{"formula": "rhombohedral ZnRh4Hf3", "sg": "R-3m", "xc": "r2SCAN meta-GGA", "interband contribution to ε2 at 3 eV": 14, "interband contribution to ε2 at 5 eV": 15}
{"formula": "La2Cu4GaSi3", "sg": "P-4m2", "xc": "r2SCAN meta-GGA", "interband contribution to ε2 at 0.5 eV": 59, "interband contribution to ε2 at 0.75 eV": 27, "interband contribution to ε2 at 1 eV": 18, "interband contribution to ε2 at 1.25 eV": 14, "interband contribution to ε2 at 1.5 eV": 15, "interband contribution to ε2 at 2 eV": 17}
{"formula": "hexagonal Ni3Sc5", "sg": "P63/mcm", "xc": "r2SCAN meta-GGA", "interband contribution to ε2 at 3 eV": 15, "interband contribution to ε2 at 5 eV": 5.9}
{"formula": "LaPt2CuZn", "sg": "I-4m2", "xc": "r2SCAN meta-GGA", "interband contribution to ε2 at 0.5 eV": 67, "interband contribution to ε2 at 0.75 eV": 61, "interband contribution to ε2 at 1 eV": 36, "interband contribution to ε2 at 1.25 eV": 16, "interband contribution to ε2 at 1.5 eV": 14, "interband contribution to ε2 at 2 eV": 14}
{"formula": "monoclinic Cu3Pd9La", "sg": "C2/m", "xc": "r2SCAN meta-GGA", "interband contribution to ε2 at 0.5 eV": 75, "interband contribution to ε2 at 0.75 eV": 49, "interband contribution to ε2 at 1 eV": 37, "interband contribution to ε2 at 1.25 eV": 28, "interband contribution to ε2 at 1.5 eV": 26, "interband contribution to ε2 at 2 eV": 20}
{"formula": "tetragonal IrCaGe2Si", "sg": "I4mm", "xc": "r2SCAN meta-GGA", "interband contribution to ε2 at 3 eV": 14, "interband contribution to ε2 at 5 eV": 8.6}
{"formula": "MnPd6As", "sg": "P4/mmm", "xc": "r2SCAN meta-GGA", "interband contribution to ε2 at 0.5 eV": 57, "interband contribution to ε2 at 0.75 eV": 53, "interband contribution to ε2 at 1 eV": 54, "interband contribution to ε2 at 1.25 eV": 41, "interband contribution to ε2 at 1.5 eV": 32, "interband contribution to ε2 at 2 eV": 29}
{"formula": "HfZr2Pt2", "sg": "P4/mbm", "xc": "r2SCAN meta-GGA", "interband contribution to ε2 at 0.5 eV": 81, "interband contribution to ε2 at 0.75 eV": 57, "interband contribution to ε2 at 1 eV": 44, "interband contribution to ε2 at 1.25 eV": 41, "interband contribution to ε2 at 1.5 eV": 31, "interband contribution to ε2 at 2 eV": 22}
{"formula": "tetragonal Zn2SrGeSi", "sg": "I4mm", "xc": "r2SCAN meta-GGA", "interband contribution to ε2 at 0.5 eV": 9.2, "interband contribution to ε2 at 0.75 eV": 7.4, "interband contribution to ε2 at 1 eV": 8.4, "interband contribution to ε2 at 1.25 eV": 11, "interband contribution to ε2 at 1.5 eV": 17, "interband contribution to ε2 at 2 eV": 24}
{"formula": "Dy2Cu12Ga5", "sg": "R-3m", "xc": "r2SCAN meta-GGA", "interband contribution to ε2 at 3 eV": 11, "interband contribution to ε2 at 5 eV": 6.9}
{"formula": "orthorhombic GaIn4Sr", "sg": "Cmcm", "xc": "r2SCAN meta-GGA", "interband contribution to ε2 at 3 eV": 11, "interband contribution to ε2 at 5 eV": 2.4}
{"formula": "cubic Bi12Pt4Ca", "sg": "Im-3", "xc": "r2SCAN+rVV10", "interband contribution to ε2 at 3 eV": 13, "interband contribution to ε2 at 5 eV": 6.1}
{"formula": "orthorhombic RuSc3", "sg": "Cmcm", "xc": "r2SCAN meta-GGA", "interband contribution to ε2 at 3 eV": 17, "interband contribution to ε2 at 5 eV": 6.0}
{"formula": "tetragonal InPdY2", "sg": "P4/mmm", "xc": "r2SCAN meta-GGA", "interband contribution to ε2 at 3 eV": 9.6, "interband contribution to ε2 at 5 eV": 7.2}
{"formula": "tetragonal Cu2Pd3Mo", "sg": "P4/mmm", "xc": "r2SCAN meta-GGA", "interband contribution to ε2 at 3 eV": 16, "interband contribution to ε2 at 5 eV": 6.8}
{"formula": "lacunar spinel Ta4GaSe8", "xc": "r2SCAN meta-GGA", "interband contribution to ε2 at 3 eV": 9.1, "interband contribution to ε2 at 5 eV": 9.5}